{"compound": "Zr₅S₂(001) surface", "space_group": "C2/c, monoclinic", "system": "slab thickness = 12.7 Å", "method": "BEEF-vdW", "remark": "doubtful: it includes the strain energy of another functional's geometry", "surface energy σ [J/m^2]": 1.64}
{"compound": "Hf₂ZrRu₃Ge₂Si", "space_group": "Amm2, orthorhombic", "method": "r2SCAN+SOC", "atomic volume [Å³ per atom]": 16.0}